Simulation summary

Within r2SCAN meta-GGA, NaCa2MgPd2Cd4 in P4/mbm is found to have an enthalpy of formation of -0.44 eV atom⁻¹.